Computed values

Q: What does LDA give for a neutral C interstitial (C_i) in Ta4Zr3C7 [P1] (simulation box of 42 atoms)?
A: The electronic DOS in a window of about ±0.4 eV centered on the Fermi energy is 0.283 states/eV per atom.

Task: estimate the SevenNet-0+D3(BJ) (machine-learned potential) result for a nanosheet of CuAsF5 [C2/c] (1-layer-thick film) (remark: not the ground state).
Answer: enthalpy of formation -1.70 eV atom⁻¹

Task: estimate the SOGGA result for a (010)-oriented Al5CuRh6 surface [Cmmm] (d_slab = 12.6 Å).
Answer: work function 4.87 eV

Task: estimate the GGA-PBEsol result for MgHgZnS3 [P3m1].
Answer: computed largest gap near EF 0.890 eV and computed energy separation between the highest filled and lowest empty states 0.890 eV

Task: estimate the GGA-PBEsol result for Zn5Zr4Hf [P4/mmm].
Answer: elastic constant C33 158.8 GPa, elastic constant C44 79.98 GPa, Poisson's ratio νH in the Hill approximation 0.308, isotropic aggregate VP 4.842 km s⁻¹, polycrystalline transverse sound velocity 2.550 km s⁻¹ and θD from elastic constants 325.6 K

Task: estimate the r2SCAN+D3(BJ)-ATM result for a (11-20)-oriented K6O2Se surface [P-31m] (d_slab = 10.3 Å).
Answer: electron affinity (EA) 0.92 eV

Q: What does PBEsol+D3(BJ) give for Cu substituting for Zn in Ag2ZnSiS4 [Pc] (1 in 4) (remark: doubtful: it includes the strain energy of another functional's geometry)?
A: The ΔE_sub is 1.56 eV.

Task: estimate the HSE result for Ga4Co3Fe [P4/mmm] (remark: doubtful).
Answer: VRH shear modulus G 64.29 GPa, Young's modulus (Voigt–Reuss–Hill average) 161.6 GPa, elastic constant C11 172.8 GPa, elastic constant C12 76.84 GPa, elastic constant C13 83.80 GPa and elastic constant C33 161.7 GPa

Task: estimate the GGA-PBEsol result for NbSe [P-6m2].
Answer: bulk modulus B0 167 GPa

Task: estimate the HSE result for a substitutional Bi impurity at the Se site (Bi_Se) in Pd2SeS3 [P21] (1 out of 4).
Answer: electronic DOS in a window of about ±0.4 eV centered on the Fermi energy 0.150 states/eV per atom

Q: What does r²SCAN give for the (001) surface of K2OsBr6 [C2/m] (17.8 Å film)?
A: The highest spin moment of any atom is 1.405 Bohr magnetons.

Q: What does r²SCAN give for a neutral K interstitial in KMnSbCl6 [P312] (27-atom cell)?
A: The net spin magnetic moment per cell is 14 Bohr magnetons and the highest spin moment of any atom is 4.510 Bohr magnetons.